Compound & Space group & Case & Theory & Remark & Substitution energy [eV] \\
\hline
La₂Ni₃IrSn₄ & C222, No. 21 & lead substituting for tin (Pb_Sn) (site 2 of 3), 1 in 12 & BEEF-vdW & doubtful: it includes the strain energy of another functional's geometry & 0.84 \\
Yb₂MnSe₄ & I4₁/amd, No. 141 & bismuth substituting for manganese (Bi_Mn), 1 in 4 & DFT (r2SCAN) & doubtful & 2.81 \\
fcc Zr & - & substitutional tungsten dopant (W_Zr), 1 in 27 & rMS-RPBEl & doubtful: it includes the strain energy of another functional's geometry & 1.33 \\
Ba2Au3Zn4Sn & C222 & Cd substituting for Zn (site 2 of 3), 1 in 12 & rev-vdW-DF2 & doubtful: it includes the strain energy of another functional's geometry & 0.12 \\
Sr₃HfFe₂O₉ & P3̄m1, No. 164 & manganese substituting for iron (Mn_Fe), 1 in 6 & hybrid DFT (HSE06) & doubtful: it includes the strain energy of another functional's geometry & -1.36 \\
Hf2SSe3 & P3m1 & Bi substituting for Hf (next to 6 Se), 1 in 8 & DFT (r2SCAN) & doubtful: it includes the strain energy of another functional's geometry & 4.75 \\
LuCuO₂ & R3̄m, No. 166 & zirconium substituting for lutetium (Zr_Lu), 1 in 7 & DFT (r2SCAN) & - & 1.97 \\
ZrZn3 & Pm-3m & Ta substituting for Zr, 1 in 8 & r2SCAN+SOC & - & 0.80 \\